Computed values

ωB97M-V//ωB97X-D3(BJ) predicts that the gas-phase dissociation MgH(vinyl)⁺ → MgH⁺ + C2H3 (remark: not checked against measurements) has a ΔE_diss(0 K) of 1.44 eV. ωB97M-V//ωB97X-D3(BJ) predicts that the gas-phase dissociation AlMe2(GeH3)⁺ → AlMe(GeH3)⁺ + CH3 (remark: not checked against measurements) has a ΔE_diss(0 K) of 1.35 eV. ωB97M-V//ωB97X-D3(BJ) gives the gas-phase dissociation BH2(OMe)⁺ → BH2 + OCH3⁺ (rearranged) (remark: not checked against measurements) a ΔE_diss(0 K) of 2.89 eV. ωB97M-V//ωB97X-D3(BJ) predicts that the reaction MoO2FCl⁺(g) → MoO2Cl(g) + F⁺(g) (remark: not checked against measurements) has a ΔE_diss(0 K) of 11.04 eV. ωB97M-V//ωB97X-D3(BJ) gives the gas-phase dissociation TiCl3(NMe2)⁺ → TiCl3 + NMe2⁺ (remark: not checked against measurements; a ground state's spin is unsure; the ion is taken intact, though it has a lower isomer) a ΔE_diss(0 K) of 2.98 eV. ωB97M-V//ωB97X-D3(BJ) gives gas-phase bond cleavage in ScOCl⁻ yielding ScCl + O⁻ (remark: not checked against measurements; a ground state's spin is unsure; spin-contaminated) a ΔE_diss(0 K) of 6.68 eV. ωB97M-V//ωB97X-D3(BJ) predicts that the gas-phase dissociation InBrI⁺ → InBr + I⁺ (remark: not checked against measurements) has a ΔE_diss(0 K) of 3.57 eV. ωB97M-V//ωB97X-D3(BJ) gives the reaction COCl2⁺(g) → CCl2(g) + O⁺(g) (remark: not checked against measurements; unsure, as CCSD(T) disagrees) a ΔE_diss(0 K) of 9.57 eV. ωB97M-V//ωB97X-D3(BJ) gives gas-phase elimination of atomic bromine from ReO2Br⁺ yielding ReO2⁺ (remark: not checked against measurements; a ground state's spin is unsure) a ΔE_diss(0 K) of 3.66 eV. ωB97M-V//ωB97X-D3(BJ) gives gas-phase bond cleavage in TiClBr3⁻ yielding TiClBr2 + Br⁻ (remark: not checked against measurements; unsure, as CCSD(T) disagrees) a ΔE_diss(0 K) of 2.86 eV. ωB97M-V//ωB97X-D3(BJ) gives Te(NH2)⁻(g) → Te(g) + NH2⁻(g) (remark: not checked against measurements) a ΔE_diss(0 K) of 3.11 eV. ωB97M-V//ωB97X-D3(BJ) predicts that the gas-phase dissociation Ta(NtBu)(NEt2)3⁻ → Ta(NEt2)3⁻ + NtBu (remark: not checked against measurements; the double hybrid and the other functionals disagree; the ion is at best metastable) has a ΔE_diss(0 K) of 6.05 eV. ωB97M-V//ωB97X-D3(BJ) gives the gas-phase dissociation Al(SiH3)Cl⁺ → Al(SiH3) + Cl⁺ (remark: not checked against measurements) a ΔE_diss(0 K) of 10.01 eV. ωB97M-V//ωB97X-D3(BJ) gives the gas-phase dissociation CoMe(CO)4⁻ (rearranged) → Co(CO)4 + CH3⁻ (remark: not checked against measurements; the double hybrid and the other functionals disagree) a ΔE_diss(0 K) of 2.51 eV. ωB97M-V//ωB97X-D3(BJ) gives the gas-phase dissociation GeH3(OiPr)⁻ → GeH2(OiPr) + H⁻ (remark: not checked against measurements; the ion is at best metastable) a ΔE_diss(0 K) of 2.06 eV. ωB97M-V//ωB97X-D3(BJ) gives the gas-phase dissociation Sn(hmds)2⁻ → Sn(hmds) + hmds⁻ (hmds: bis(trimethylsilyl)amido) (remark: not checked against measurements) a ΔE_diss(0 K) of 1.98 eV. ωB97M-V//ωB97X-D3(BJ) gives the gas-phase dissociation Rh(C5Me5)(C2H4)⁻ → Rh(C5Me5)⁻ + C2H4 (remark: not checked against measurements) a ΔE_diss(0 K) of 2.21 eV. ωB97M-V//ωB97X-D3(BJ) gives the gas-phase dissociation AlH2Et⁺ → AlHEt + H⁺ (remark: not checked against measurements) a ΔE_diss(0 K) of 8.22 eV. ωB97M-V//ωB97X-D3(BJ) predicts that bond cleavage in isolated Al(NCO)3⁻ giving Al(NCO)2⁻ + NCO (remark: not checked against measurements) has a ΔE_diss(0 K) of 4.24 eV. ωB97M-V//ωB97X-D3(BJ) predicts that the gas-phase dissociation SiCl3(Me-amd)⁻ → SiCl3 + Me-amd⁻ (Me-amd: N,N'-dimethylacetamidinato) (remark: not checked against measurements) has a ΔE_diss(0 K) of 3.03 eV. ωB97M-V//ωB97X-D3(BJ) gives the unimolecular decomposition InHF⁻ → F + InH⁻ in vacuum (remark: not checked against measurements) a ΔE_diss(0 K) of 5.32 eV. ωB97M-V//ωB97X-D3(BJ) gives the gas-phase dissociation CH2NMe2⁺ → CH3N(CH)CH3 + H⁺ (parent molecule: dimethylaminomethyl radical) (remark: not checked against measurements) a ΔE_diss(0 K) of 10.91 eV. ωB97M-V//ωB97X-D3(BJ) predicts that the gas-phase dissociation Ni(MeCp)H⁺ → NiH + MeCp⁺ (remark: not checked against measurements; a ground state's spin is unsure) has a ΔE_diss(0 K) of 2.98 eV. ωB97M-V//ωB97X-D3(BJ) gives the gas-phase dissociation CoCp⁺ → Co + Cp⁺ (remark: not checked against measurements; unsure, as CCSD(T) disagrees) a ΔE_diss(0 K) of 4.66 eV.